Simulation summary

Crystal; Functional; Remark; Formation energy referenced to gas-phase H2 [eV]
atomic H adsorbed on Ir(100); RPBE//rev-vdW-DF2; the same calculation in rev-vdW-DF2 missed its lab check; -0.51